scheelite-type scandium orthovanadate (space group I4₁/a), Li in an interstitial position by the study of a defect in HSE06 (with r2SCAN's lattice and size correction) → defect's donor level by HSE06, below the conduction-band bottom 1.36 eV, defect's deepest level by HSE06, from the nearer band edge 1.36 eV
Ca₂Ge₇O₁₆ (space group P4̄b2), Se substituting for Ge by the study of a defect in HSE06 (with r2SCAN's lattice and size correction) → defect's donor level by HSE06, below the conduction-band bottom 3.05 eV, defect's deepest level by HSE06, from the nearer band edge 2.06 eV
Ta₂Ba₂O₇ (space group Cmcm), K substituting for Ba by the study of a defect in HSE06 (with r2SCAN's lattice and size correction) → defect's donor level by HSE06, below the conduction-band bottom 3.26 eV, defect's acceptor level by HSE06, above the valence-band top 1.22 eV, defect's deepest level by HSE06, from the nearer band edge 1.22 eV
Cd₂MgSe₂S (space group Cmc2₁), Hg in an interstitial position by the study of a defect in HSE06 (with r2SCAN+rVV10's lattice and size correction) → defect's donor level by HSE06, below the conduction-band bottom 1.07 eV, defect's deepest level by HSE06, from the nearer band edge 1.17 eV
SiTeS (space group P21/c), Al on Si's site by the study of a defect in HSE06 (in r2SCAN+rVV10's lattice) → defect's donor level by HSE06, below the conduction-band bottom 2.20 eV, defect's acceptor level by HSE06, above the valence-band top 0.70 eV, defect's deepest level by HSE06, from the nearer band edge 0.70 eV
Mg4Se3S (space group R3m), As on Mg's site by the study of a defect in HSE06 (with r2SCAN+rVV10's lattice and size correction) → defect's donor level by HSE06, below the conduction-band bottom 1.46 eV, defect's acceptor level by HSE06, above the valence-band top 2.74 eV, defect's deepest level by HSE06, from the nearer band edge 1.46 eV
Al2WO6 (space group P-31m), Ge on Al's site by the study of a defect in HSE06 (with r2SCAN's lattice and size correction) → defect's donor level by HSE06, below the conduction-band bottom 0.63 eV, defect's deepest level by HSE06, from the nearer band edge 0.63 eV
Cd₄Te₂SeS (space group I4̄2m), H in an interstitial position by a hydrogen-like model (on r2SCAN+rVV10's band mass) (remark: a hydrogen-like estimate) → defect's donor level by HSE06, below the conduction-band bottom 0.01 eV, defect's deepest level by HSE06, from the nearer band edge 0.01 eV